DFT results

formula & symmetry & case & theory & remark & result \\
\hline
tantalum platinum selenide (Ta2Pt3Se8) & Pbam & Ta_Pt defect, site at 0 0 0, multiplicity 2, Wyckoff letter a & HSE06 & - & (1+/2+) CTL above the VBM 0.54 eV; (1+/2+) CTL below the CBM 0.63 eV \\
potassium hexabromoselenate (K2SeBr6) & P4/mnc & Br_i defect & HSE06 & - & (0/1+) CTL above the VBM 1.68 eV; (0/1+) CTL below the CBM 0.80 eV; (1-/0) CTL above the VBM 1.87 eV; (1-/0) CTL below the CBM 0.60 eV \\
YSc2In3Se6 & C2/m & Se vacancy, site 4i at 0.28 0 0.8 & DD-RSH-CAM & - & (1+/2+) CTL above the VBM 0.10 eV; (1+/2+) CTL below the CBM 0.66 eV \\
indium gallium aluminum antimonide (InGaAlSb3) & Imm2 & V_In defect & DD-RSH-CAM & - & (3-/2-) CTL above the VBM 0.76 eV; (3-/2-) CTL below the CBM 0.28 eV \\
copper hafnium selenide (Cu2HfSe3) & C2/m & Fe_Hf defect & DD-RSH-CAM & - & (2-/1-) CTL above the VBM 0.96 eV; (2-/1-) CTL below the CBM 0.50 eV \\
Ag2CdSnSeS3 & Cm & Ag vacancy & HSE06 & - & (1-/0) CTL above the VBM 0.06 eV; (1-/0) CTL below the CBM 1.06 eV \\
ferroelectric orthorhombic hafnia & - & Ni_i defect & r2SCAN with HSE06 band edges & further charges may be stable & (3+/4+) CTL above the VBM 0.75 eV \\
La3 O3 Sb1 & C2/m & V_Sb defect & DD-RSH-CAM & - & (2+/3+) CTL above the VBM 0.04 eV; (2+/3+) CTL below the CBM 1.37 eV \\
barium zincate (BaZnO2) & P3121 & La_Ba defect & DD-RSH-CAM & further charges may be stable & (1-/1+) CTL above the VBM 5.30 eV; (1-/1+) CTL below the CBM 0.15 eV \\
palladium thiophosphate (Pd3P2S8) & P-3m1 & V_Pd defect & HSE06 & - & (0/1+) CTL above the VBM 0.09 eV; (0/1+) CTL below the CBM 2.50 eV; (1-/0) CTL above the VBM 1.19 eV; (1-/0) CTL below the CBM 1.41 eV \\
magnesium tin oxide (Mg6SnO8) & Fm-3m & V_Mg defect & HSE06 & The perfect crystal gains by a distortion that a defect or a carrier set off in another calculation, so it is probably unstable at 0 K, and these numbers are for the undistorted form & (1+/2+) CTL above the VBM 0.52 eV \\
β-Si3N4 & P63/m & Y on Si's site & HSE06 & - & (1-/0) CTL above the VBM 0.65 eV; (1-/0) CTL below the CBM 5.12 eV \\
ordered In0.5Al0.5N & I-42d & N_i defect & r2SCAN with HSE06 band edges & further charges may be stable & (2+/3+) CTL above the VBM 0.18 eV \\
YNiSb & F-43m & C on Sb's site & HSE06 & - & (1-/0) CTL above the VBM 0.02 eV; (1-/0) CTL below the CBM 0.42 eV \\
CsNbB2O6 & Pmn21 & Ti on Nb's site & r2SCAN with HSE06 band edges & - & (1-/0) CTL above the VBM 1.48 eV; (1-/0) CTL below the CBM 3.33 eV \\
As1 Sb1 Sn1 Zn1 & Cc & V_Zn defect & DD-RSH-CAM & further charges may be stable & (2-/0) CTL above the VBM 0.11 eV; (2-/0) CTL below the CBM 0.47 eV \\
barium platinum zirconium oxide (Ba2PtZrO6) & Fm-3m & V_Pt defect & r2SCAN with HSE06 band edges & further charges may be stable & (4-/3-) CTL above the VBM 0.96 eV; (4-/3-) CTL below the CBM 2.35 eV \\
chalcopyrite cadmium silicon arsenide & - & Si_i defect & HSE06 & - & (1+/2+) CTL above the VBM 0.48 eV; (1+/2+) CTL below the CBM 0.95 eV; (0/1+) CTL above the VBM 0.71 eV; (0/1+) CTL below the CBM 0.71 eV \\
KNb3O8 & Cmcm & O vacancy, site 8f at 0 0.3 0.59 & r2SCAN with HSE06 band edges & further charges may be stable & (1+/2+) CTL above the VBM 3.88 eV; (1+/2+) CTL below the CBM 0.24 eV; (0/1+) CTL above the VBM 3.92 eV; (0/1+) CTL below the CBM 0.20 eV \\
rhombohedral LAO & - & Ca_La–Ca_La center & HSE06 & the host may rearrange around Ca_La–Ca_La(+1); a lower state of Ca_La–Ca_La(+1) may be missing; the host may rearrange around Ca_La–Ca_La(0) & (0/1+) CTL above the VBM 0.28 eV; (0/1+) CTL below the CBM 5.18 eV \\
hexagonal boron nitride & - & C_N–V_N center & r2SCAN & C_N–v_N(-1) is lower with its parts further apart & (2-/1-) CTL above the VBM 4.78 eV \\
rubidium yttrium scandium telluride (Rb2YScTe4) & P2/m & Mn_Sc defect & r2SCAN+rVV10 with HSE06 band edges & - & (0/1+) CTL above the VBM 0.06 eV; (0/1+) CTL below the CBM 1.70 eV \\
gallium(III) nitride (GaN) & - & Eu_Ga defect & HSE06 & - & (1-/0) CTL above the VBM 3.09 eV; (1-/0) CTL below the CBM 0.11 eV \\
MgCd4Se5 & I-4 & interstitial Cd & r2SCAN+rVV10 with HSE06 band edges & further charges may be stable & (1+/2+) CTL above the VBM 1.84 eV; (1+/2+) CTL below the CBM 0.09 eV; (0/1+) CTL below the CBM 0.02 eV \\